harmonic transition-state theory on r²SCAN+rVV10//rev-vdW-DF2 run on H abstraction from CH3CH2OH* by Me-amd* yielding CH3CH2O* and HMe-amd* on the (111) surface of nickel, HMe-amd: N,N'-dimethylacetamidine, Me-amd: N,N'-dimethylacetamidinate (remark: the same calculation in rev-vdW-DF2 missed its lab check on barriers) finished: base-10 logarithm of the per-site forward rate constant in s⁻¹ at 200 °C and unit coverages = 9.0, base-10 logarithm of the per-site forward rate constant in s⁻¹ at 300 °C and unit coverages = 9.3, base-10 logarithm of the per-site forward rate constant in s⁻¹ at 400 °C and unit coverages = 9.5, 300 °C reverse rate constant per site at unit coverages, log10(k/s⁻¹) = 8.1
r²SCAN run on amorphous In-Ga-O with In:Ga = 1:1, In atom (bonded to 5 O at 2.02 to 2.25 Å), defect-free, quenched sample 2 (remark: such values missed their lab check, which had only other elements; a learned potential made the glass; the sign means little, as η is near 1) finished: indium-115 quadrupolar coupling C_Q = 337 MHz, EFG tensor asymmetry = 0.94
HSE06 (relaxed in HSE06) run on F on O's site in amorphous In-Ga-Zn oxide (In:Ga:Zn = 3:1:2), at an O site originally bonded to Zn at 1.94 Å, Ga at 1.95 Å, Zn at 2.06 Å, In at 2.24 Å, Fermi level at the conduction band minimum, against ½F2 and ½O2 (remark: a learned potential made the glass; not checked against measurements; one site in one model; may include the glass's own relaxation; includes a lasting rearrangement of the glass) finished: formation energy of the defect in the -1 charge state = 2.21 eV
r²SCAN run on molybdenum phosphide (P-6m2, No. 187), suspended (10-10)-oriented film, 0.84 nm in thickness,, 6 atomic layers, unlike faces with the top one P-terminated, with 9.7 H atoms/nm² adsorbed in an ordered layer on the top face, 300 K, current along [1-210] (remark: not checked against measurements) finished: Sharvin conductance per width GSh/W at a Fermi-level offset of -0.2 eV = 5.77 G₀/nm, Sharvin conductance per width GSh/W at a Fermi-level offset of -0.1 eV = 5.90 G₀/nm, Sharvin conductance per width GSh/W at a Fermi-level offset of +0.1 eV = 7.66 G₀/nm, Sharvin conductance per width GSh/W at a Fermi-level offset of +0.2 eV = 6.85 G₀/nm
r²SCAN ΔSCF run on m-hafnium oxide, O self-interstitial neighboring Zr at the Hf position, charge -2, atom: O with 1 Zr at 2.08 Å, 2 Hf at 2.11 to 2.17 Å and 6 O at 2.34 to 2.70 Å, part of the defect (remark: such values missed their lab check) finished: O 1s core-level binding energy shift relative to the average over O sites in the perfect crystal = -1.53 eV, initial-state component of the O 1s XPS chemical shift, referenced to the mean of all oxygen sites in the defect-free crystal = -1.30 eV, final-state contribution to the O 1s core-level shift relative to the average over O sites in the perfect crystal = -0.23 eV
B2GP-PLYP-D3(BJ)//ωB97X-D3(BJ) run on the gas-phase dissociation BEt → B + C2H5 (remark: not checked against measurements) finished: bond strength (BDE, 0 K) = 3.64 eV
RPBE//r²SCAN+rVV10 run on otherwise H-covered Si(110), reaction GeCl4(g) → GeCl3* + Cl* (dissociative adsorption) at two top atoms that surface each other across a trough (bare Si and bare Si), 1.25 nm² cell (remark: r2SCAN+rVV10 missed its lab check on barriers) finished: activation barrier from the adsorbed state = 0.04 eV, apparent barrier referenced to separated reactants = 0.25 eV, activation energy of the reverse reaction = 2.17 eV, Ea,overall (largest energy increase from any state to a later one) = 0.25 eV
optB88-vdW//rev-vdW-DF2 run on Al(Me-amd)Cl* + Cl* formation from Al(Me-amd)Cl2* on the Al/Ni-terminated (110) facet of NiAl, Me-amd: N,N'-dimethylacetamidinate (remark: this method puts whole depositions too far uphill) finished: reaction energy for separately adsorbed reactants and products = 0.34 eV
r²SCAN run on interstitial N2 molecule in a-InGaZnO of composition In:Ga:Zn = 2:1:1, charge 0, as an N2 molecule, with N bonded to In at 2.53 Å, and N bonded to Zn at 2.36 Å, In at 2.61 Å (remark: a learned potential made the glass) finished: N–N bond distance = 1.097 angstrom, maximum harmonic wavenumber ν̃_max of the defect atoms, host held fixed = 2342 1/cm, mean atoms-in-molecules (AIM) charge of that nitrogen = -0.07 e
r²SCAN run on H interstitial in amorphous In-Ga-Zn-O (In:Ga:Zn = 5:1:6), charge -1, as a hydroxyl whose O is bonded to Zn at 2.03 Å, In at 2.29 Å, with the next O 1.82 Å from H (remark: a learned potential made the glass; this method's wavenumbers just missed their lab check) finished: harmonic wavenumber of the O–H stretching mode = 3255 1/cm, O–H distance = 0.988 angstrom, QB(H) = 0.59 e
B2GP-PLYP-D3(BJ)//ωB97X-D3(BJ) run on gaseous Ir(acac)(CO), name: (acetylacetonato)(carbonyl)iridium (remark: not checked against measurements) finished: VIE = 7.75 eV, adiabatic ionization energy = 7.64 eV, EA_v = 1.32 eV, adiabatic electron affinity = 1.75 eV, anion vertical detachment energy = 2.52 eV
HSE06-D3(BJ)//r²SCAN+rVV10 with a ωB97M-V cluster correction run on (2×1)-reconstructed Ge(100) surface with each dimer atom capped by a single H, etch step (*Ge)GeF3 + HF(g) + HF(g) → *GeH + GeF4(g) + HF(g) (HF breaking the last Ge-Ge back bond, with a second HF as the proton's relay; once the site has reacted with 2 HF), 1.28 nm² cell (remark: r2SCAN+rVV10 missed its lab check on barriers; a barrierless path may exist; a better way to the gas may need less; other bonds change too; the products lie above the transition state; the saddle covers only part of the step) finished: overall reaction barrier, taken as the greatest climb from any state to a later one on the energy profile including desorption = 2.28 eV
r²SCAN ΔSCF run on a-InGaZnO (In:Ga:Zn = 1:3:2), Ga atom (neighbours O at 1.78, 1.83, 1.88 and 2.04 Å; nearest metal Ga at 2.85 Å; 3.0 Å from the defect) at an O vacancy (charge +2; the missing O was bonded to 1 In and 2 Ga; nearest metals Ga at 2.2 Å, In at 2.6 Å, Ga at 3.0 Å, Zn at 3.4 Å and In at 3.5 Å) (remark: not checked against measurements; a learned potential made the glass; includes a lasting rearrangement of the glass; without the cell's charged background, about 0.2 eV higher per unit of positive charge) finished: ΔEB(Ga 2p) with respect to the pristine-film Ga average = 0.66 eV
rev-vdW-DF2 run on NH2NH* → NHNH* + H* on Ru(0001) precovered with 9.8 F/nm², 1.02 nm² cell (remark: this method missed its lab check on clean surfaces' barriers) finished: transition-state energy relative to the adsorbed reactant = 1.99 eV, activation barrier for the back reaction starting from separately adsorbed products = 1.03 eV, transition-state energy relative to that on the clean surface, both referenced to the gas phase = 0.19 eV
r²SCAN+rVV10//rev-vdW-DF2 run on SiH3Cl on the Si-terminated (111) surface of CoSi2 (remark: the same calculation in rev-vdW-DF2 missed its lab check on binding energies) finished: ΔG of adsorption at 200 °C and a pressure of 10 Pa, harmonic adsorbate model = 0.79 eV, ΔG of adsorption at 300 °C and a pressure of 10 Pa, harmonic adsorbate model = 1.00 eV, ΔG of adsorption at 400 °C and a pressure of 10 Pa, harmonic adsorbate model = 1.20 eV
RPBE//rev-vdW-DF2 run on Ti(NH2)Cl4 adsorbed on N/Ti-terminated TiN(100) (remark: the same calculation in rev-vdW-DF2 missed its lab check) finished: formation energy relative to Ti(s), HCl(g), NH3(g) and H2(g) = -6.76 eV
PBEsol + Boltzmann transport with a constant relaxation time run on YPtSn (Pnma), r2SCAN structure, axes b < a < c (remark: the same calculation in r2SCAN missed its lab check on Hall coefficients for a constant mean free path; a component's sign depends on the scattering that is assumed; so anisotropic that a polycrystal's value can lie far from the mean) finished: ordinary low-field Hall coefficient RH for B ∥ a at 295 K (negative for electrons) = 7.99 ×10⁻¹⁰ m³/C, ordinary low-field Hall coefficient RH for B ∥ b at 295 K (negative for electrons) = 0.363 ×10⁻¹⁰ m³/C, low-field ordinary Hall coefficient RH at 295 K for B ∥ c = 4.15 ×10⁻¹⁰ m³/C, directionally averaged low-field Hall coefficient R0 at T = 295 K = 4.17 ×10⁻¹⁰ m³/C
PBE0-D3(BJ)/SMD//B3LYP-D4 run on GeH2(SiH3)-SiH3 + H2SO5 reaction in water (Ge–Si bond oxidation, cluster model of SiGe), 3 further explicit waters, etchant at 1 mol/L, its parts already together, one-step oxidation (remark: this method missed its lab check; ωB97M-V's barriers for Ge and SiGe are far above those from measured etch rates) finished: Gibbs energy of activation at 25 °C taken as the largest increase from the reactants or any preceding minimum = 108.9 kJ/mol, per-bond log10 TST rate (rate in s⁻¹) for 1 M preassociated etchant at T = 25 °C = -6.3
transition-state theory on r²SCAN+rVV10 run on amorphous TiO2 with 4.1 OH per nm², bis(ethylcyclopentadienyl)ruthenium adsorbed on a full inhibitor layer of bis(dimethylamino)dimethylsilane (bound by SiMe2(NMe2)2 + H* → SiC4H12N* + C2H7N; 2.0 per nm²), less one molecule per cell,, 1.46 nm² cell (remark: not checked against measurements; one patch of a glass that a learned potential made; with estimated vibrations) finished: Arrhenius parameter Ea of molecular desorption at 250 °C = 0.90 eV, log10 of the prefactor of molecular desorption in s⁻¹ at 250 °C = 18.2, log10 k_des (k_des in s⁻¹) for desorption of the intact molecule at 150 °C = 7.5, log10 k_des (k_des in s⁻¹) for desorption of the intact molecule at 250 °C = 9.6, log10 k_des (k_des in s⁻¹) for desorption of the intact molecule at 350 °C = 11.0
r²SCAN run on a-InGaZnO (In:Ga:Zn = 3:1:1), O atom (bonded to 2 In and 1 Zn; 3.91 Å from the defect) at an O vacancy holding one H (charge +1; as H on metal; the missing O was bonded to 1 In and 3 Zn; nearest metals Zn at 2.0 Å, Zn at 2.1 Å, Zn at 2.4 Å, In at 2.5 Å and In at 3.0 Å) (remark: such values missed their lab check; a learned potential made the glass) finished: ¹⁷O quadrupole coupling constant (C_Q) = 4.83 MHz, EFG tensor asymmetry = 0.59
transition-state theory on r²SCAN-D4//PBE0-D3(BJ) run on gas-phase reaction Co(EtCp)2 + H2O → Co(EtCp)(OH) + EtCpH (remark: not checked against measurements; the saddle lies below the separated products; a ground state's spin is unsure; the products need a change of spin; the barrier from the reactants' complex may be much higher) finished: log10 of the pseudo-first-order rate coefficient (s⁻¹) at 200 °C under 100 Pa of the co-reactant = -7.9, log10 of the pseudo-first-order rate coefficient (s⁻¹) at 300 °C under 100 Pa of the co-reactant = -6.1, log10 of the pseudo-first-order rate coefficient (s⁻¹) at 400 °C under 100 Pa of the co-reactant = -4.8
r²SCAN+rVV10 run on α-cristobalite SiO2(101) with 4.9 single Si-OH groups per nm², reaction O-SiMe3* + WF6 → O-WF5* + SiMe3F (inhibitor's displacement; following O-H* + SiMe3(NMe2) → O-SiMe3* + HNMe2; the grafted Si is bonded to one O of the surface), 1.63 nm² cell finished: r(W-O), bond formed, in the product geometry = 1.83 angstrom
RPBE on r²SCAN geometries run on niobium nitride (P-6m2, No. 187), neutral vacancy on the Nb sublattice, rich limits set by the pure elements or spontaneous vacancies, ignoring other compounds (remark: not checked against measurements) finished: formation energy in the Nb-rich limit = 3.07 eV, formation energy in the N-rich limit = 1.17 eV
HSE06 + one-dimensional multiphonon theory run on IGZO (P2/m, No. 10), Pt at the Ga position, with its cations ordered, net spin 1 μB at charge +2 and 0 μB at charge +1 (remark: such values missed their lab check badly, and real capture can be far faster) finished: σp(T = 300 K) for direct multiphonon capture of a hole at a defect of charge +1 = 1.2e-19 cm², σp(T = 150 K) for direct multiphonon capture of a hole at a defect of charge +1 = 5.7e-21 cm², σp(T = 450 K) for direct multiphonon capture of a hole at a defect of charge +1 = 5.1e-19 cm², direct multiphonon hole capture coefficient at 300 K for the defect in charge state +1 = 9.9e-13 cm³/s, Ea(σp) near 300 K, q = +1 before capture = 0.10 eV
rev-vdW-DF2 run on SiI adsorbed on Si-terminated MnP-type RhSi(011) (axes b < a < c) (remark: some starts fell apart, so it may be short-lived) finished: q_ads (Bader) = 0.29 e, ΔΦ upon adsorption (1 adsorbate per 1.58 nm²) = 0.05 eV, largest harmonic frequency of the adsorbed species = 409 1/cm
transition-state theory on ωB97M-V//r²SCAN+rVV10 run on amorphous Si3N4 with surface densities of 4.3 NH2 and 4.3 NH per nm², reaction N-H* + BCl3 → N-BCl2* + HCl, 1.16 nm² cell, gas at 10 Pa (remark: r2SCAN+rVV10 missed its lab check on sticking probabilities; its edge-sharing tetrahedra may be unusually reactive; one patch of a glass that a learned potential made; the slab has a lower form) finished: log10 γ (γ = reaction probability per collision) at 250 °C = 0.0
rev-vdW-DF2 run on adlayer of atomic P on Si-terminated IrSi(011) (axes b < a < c), 1.57 nm² cell finished: eΦ at an adsorbate coverage of 0.6 per nm² = 4.96 eV, layer-averaged Bader charge of the adsorbates at a surface density of 0.6 nm⁻² = -0.55 e, eΦ at an adsorbate coverage of 5.1 per nm² = 5.11 eV, layer-averaged Bader charge of the adsorbates at a surface density of 5.1 nm⁻² = -0.15 e, eΦ at an adsorbate coverage of 7.6 per nm² = 5.09 eV, layer-averaged Bader charge of the adsorbates at a surface density of 7.6 nm⁻² = -0.12 e
harmonic transition-state theory on rev-vdW-DF2 run on SiHN(CH3)2(ads) → N(CH3)2(ads) + SiH(ads) on Si-terminated t-MoSi2(112) (remark: this method missed its lab check on barriers; the surface itself rearranges) finished: decadic logarithm of the forward rate coefficient in s⁻¹ at 200 °C = 12.4, decadic logarithm of the forward rate coefficient in s⁻¹ at 300 °C = 12.5, decadic logarithm of the forward rate coefficient in s⁻¹ at 400 °C = 12.6, 300 °C reverse rate constant per site at unit coverages, log10(k/s⁻¹) = 11.2
HSE06//r²SCAN+rVV10 run on fluorinated bixbyite In2O3(111), with 3.4 bridging F per nm² (remark: a thin slab's edges, which may be those of its other face) finished: vacuum-aligned VBM energy = -7.94 eV, E_CBM − E_vac = -5.20 eV
RPBE on r²SCAN geometries run on CoAl (Pm-3m), slip by [001] on (110), under 2% tensile biaxial strain in the plane (remark: not checked against measurements) finished: unstable stacking-fault energy, relaxed only along the normal = 1729 mJ/m²
vdW-DF2 run on H2Se adsorbed on bare Mo(110), coverage 0.89 per nm², reacted: split into Se (on Mo) and 2 × H (on Mo), 2 Se-H bonds opened (remark: the same calculation in r2SCAN+rVV10 missed its lab check; other products may be lower) finished: adsorption energy of the reacted state relative to the gas-phase molecule (negative if exothermic) = -4.03 eV
HSE06 on r²SCAN geometries run on amorphous Ga-Zn-O with Ga:Zn = 1:1, metal with a share of the trapped electrons at an O vacancy (charge 0) (remark: such values missed their lab check; a learned potential made the glass) finished: largest magnitude of the ⁷¹Ga quadrupole coupling constant C_Q over 10 sites where the metal is Ga = 39.3 MHz, ⁷¹Ga NMR C_Q magnitude spread (1σ, 10 sites where that atom is Ga) = 7.5 MHz